Compound  Symmetry  Theory  Remark  Formation energy [eV/atom]  expt.
LuH₂Br  R3̄m  rVV10  -  -1.2  -
BeAg₂SnTe₃S  P1  HSE06  -  -0.3  -
Ga₂PBi  I4̄2d  WC  doubtful: it includes the strain energy of another functional's geometry  -0.1  -
TaNb₄CN₄  I4mm  r²SCAN  -  -1.0  -
MoAsP  P1  LDA  doubtful: it includes the strain energy of another functional's geometry  -0.4  -
HoRh₂B₂C  I4/mmm  PET-OMat-S (machine-learned potential)  not the ground state  -0.6  -
K₄IBrCl₂F₄  Amm2  r2SCAN-L  doubtful: it includes the strain energy of another functional's geometry  -2.0  -
Na₂TlAs  P2₁/m  optPBE-vdW  doubtful: it includes the strain energy of another functional's geometry  -0.3  -
MgNi₂Pd₂Ag₄  Immm  BEEF-vdW  -  0.0  -
orthorhombic Bi₂SiO₅  Cmc2₁  SOGGA  doubtful: it includes the strain energy of another functional's geometry  -1.9  -
Li3WO3F3  R3  LDA  -  -2.9  -
Sc₂NiAg  P4/mmm  BEEF-vdW  doubtful: it includes the strain energy of another functional's geometry  -0.4  -
ZrRh8Sb2  Immm  HSE06  doubtful: it includes the strain energy of another functional's geometry  -0.6  -
HfZr₅C₄N₂  C2/m  PBEsol  -  -1.3  -
Ga₃Al₂NP₄  Cm  r²SCAN  -  -0.6  -
TiSn₄Se₁₀  C2/m  r²SCAN  doubtful: it includes the strain energy of another functional's geometry  -0.6  -
Mn₆Fe₅Ge  Cmmm  optPBE-vdW  doubtful: it includes the strain energy of another functional's geometry  0.1  -
CuMnTe₂  P4̄m2  PBEsol  -  0.0  -
PdAu₄In  C2/m  HSE06  doubtful: it includes the strain energy of another functional's geometry  -0.2  -
SiSbSe₃  R3̄  SevenNet-0+D3(BJ) (machine-learned potential)  -  -0.4  -
chalcopyrite CdGeP₂  I4̄2d  PET-MAD-S 1.6+D3(BJ) (machine-learned potential)  -  -0.2  formation enthalpy = -97.2 kJ/mol
Zr₄C₂TeSe  P6̄m2  r²SCAN  -  -1.3  -
FeCo₂  C2/m  r²SCAN  -  -0.1  -
SrCa₅HfO₈  Immm  LDA  doubtful: it includes the strain energy of another functional's geometry  -3.6  -